DFT results

HSE06 gives F at the C position adjacent to Mg at the Si position in 4H-SiC (4H polytype, charge 0, spin 1/2, on the hexagonal site of C and the quasi-cubic site of Si, about C1 symmetry, nucleus: Si with 4 C at 1.87 to 1.90 Å, 3.11 Å from the atom with the most spin) (remark: this charge is never the stable one; the isotropic part lacks core polarization) an A_iso(²⁹Si) of -18.3 MHz and an anisotropic part b of the silicon-29 hyperfine interaction (where A∥ = a + 2b) of -1.03 MHz.